Calculated properties

tetragonal Ag3PdHf2 (space group P4mm) was studied in AM05, where its density of states within about 0.2 eV of the Fermi level equals 0.477 states/eV per atom. Within LDA, ZrPSe (space group Immm) is found to have a density of states within about 0.2 eV of the Fermi level of 0.142 states/eV per atom. CsCl-type iron monosilicide (pressurized to 12 GPa) was studied in GW (G0W0@PBEsol), where its density of states within about 0.2 eV of the Fermi level equals 0.074 states/eV per atom. Within LDA, Ta2AlCo5 (space group C222) (+1.2% uniaxial strain along [100]) is found to have a density of states within about 0.2 eV of the Fermi level of 1.026 states/eV per atom, a spin polarisation near the Fermi level of -21.67 % and a largest spin moment on one atom of 0.815 μB. orthorhombic vanadium disilicide (VSi2) (space group Fddd) ((100) biaxial strain, ε∥ = -1.5%, ε⊥ = 0) was studied in PBEsol, where its density of states within about 0.2 eV of the Fermi level equals 0.496 states/eV per atom, its energy relative to the unstrained cell equals 8.674 meV/atom and its mean in-plane stress, positive in tension equals -7.751 GPa. Within HSE06, MnIrCoGe (space group F-43m) (at 6 GPa) is found to have a density of states within about 0.2 eV of the Fermi level of 0.221 states/eV per atom, a spin polarisation near the Fermi level of 51.59 % and a largest spin moment on one atom of 3.810 μB. Within SCAN+rVV10, hexagonal Ga3CuAgLa (space group P-6m2) is found to have a density of states within about 0.2 eV of the Fermi level of 0.289 states/eV per atom. orthorhombic IrCu2Ti (space group Pmm2) was studied in r²SCAN, where its density of states within about 0.2 eV of the Fermi level equals 0.508 states/eV per atom, its mean Fermi velocity equals 3.703 10⁵ m/s, its Drude plasma energy (mean over directions) equals 3.981 eV and its resistivity times mean free path, ρλ (mean over directions) equals 13.74 10⁻¹⁶ Ω m².